BiGaNi$_2$(100) surface [Pmn2$_1$], 6.1 Å thick layer by PBE -> surface energy per unit area 0.93 J m-2
PdPtGeSi(100) surface [Pmn2$_1$], 5.4 Å thick layer by PBEsol (remark: doubtful: it includes the strain energy of another functional's geometry) -> surface energy per unit area 1.50 J m-2
RuC$_2$(100) surface [Pmmn], 5.1 Å thick layer by optB88-vdW (remark: doubtful: it includes the strain energy of another functional's geometry) -> surface energy per unit area 3.38 J m-2
ordered AlP$_{0.6}$As$_{0.4}$(100) surface [Imm2], 5.9 Å thick layer by PBEsol -> surface energy per unit area 0.97 J m-2
wurtzite AlP [P63mc], (11-20) surface, 3.9 Å film by SevenNet-l3i5 (machine-learned potential) -> surface energy per unit area 0.71 J m-2
ordered SnS$_{0.5}$Se$_{0.5}$(100) surface [Pmn2$_1$], 6.2 Å thick layer by PET-MAD-S 1.6 (machine-learned potential) -> surface energy per unit area 0.51 J m-2
B11 CuTi(001) surface, 11.9 Å thick layer by EAM (force field) -> surface energy per unit area 1.81 J m-2
tetrataenite (FeNi), (110) surface, 14.0 Å thick layer by MACE-MPA-0 (machine-learned potential) -> surface energy per unit area 2.59 J m-2
C49 ZrSi$_2$(001) surface, 7.3 Å thick layer by PBEsol -> surface energy per unit area 1.75 J m-2
MgCaF$_4$(010) surface [Cmmm], 14.3 Å thick layer by PBE -> surface energy per unit area 0.47 J m-2
Zr$_4$CAs$_4$(100) surface [I4/mmm], 9.3 Å thick layer by PET-OMat-S (machine-learned potential) -> surface energy per unit area 0.57 J m-2
SrCaOsH6 [F-43m], (110) surface, 10.4 Å film by PW91 (remark: doubtful: it includes the strain energy of another functional's geometry) -> surface energy per unit area 0.73 J m-2
PdNiSi2 [Pmn21], (100) surface, 6.8 Å film by PBEsol -> surface energy per unit area 1.81 J m-2
rock-salt LiI(110) surface, 8.5 Å thick layer by PBEsol+D3 -> surface energy per unit area 0.43 J m-2
Al$_2$NP(11-20) surface [R3m], 5.2 Å thick layer by PET-OMat-S (machine-learned potential) -> surface energy per unit area 0.76 J m-2
chalcopyrite MgSiN2 [I-42d], (110) surface, 11.4 Å film by PBE (remark: doubtful: it includes the strain energy of another functional's geometry) -> surface energy per unit area 2.04 J m-2
FeSi-type RuSi(001) surface [P2$_1$3], 21.3 Å thick layer by r2SCAN -> surface energy per unit area 2.28 J m-2
TlIn [R-3m], (11-20) surface, 7.0 Å film by PBE -> surface energy per unit area 0.29 J m-2
ordered Cd$_{0.5}$Mg$_{0.5}$S$_{0.5}$Te$_{0.5}$(11-20) surface [P3m1], 8.6 Å thick layer by PET-MAD-S 1.6 (machine-learned potential) -> surface energy per unit area 0.29 J m-2
K$_2$GeF$_6$(10-10) surface [P-3m1], 4.9 Å thick layer by PET-MAD-S 1.6 (machine-learned potential) -> surface energy per unit area 0.30 J m-2
In$_2$CS(11-20) surface [R3m], 11.5 Å thick layer by PET-OMat-S (machine-learned potential) -> surface energy per unit area 0.69 J m-2
SnSb(100) surface [I-4m2], 9.1 Å thick layer by optB88-vdW -> surface energy per unit area 0.46 J m-2
AgCuSn [I4/mmm], (001) surface, 6.3 Å film by PET-OMat-S (machine-learned potential) -> surface energy per unit area 0.41 J m-2
MnP-type NiGe(100) surface, 10.7 Å thick layer by PET-OMat-S (machine-learned potential) -> surface energy per unit area 1.63 J m-2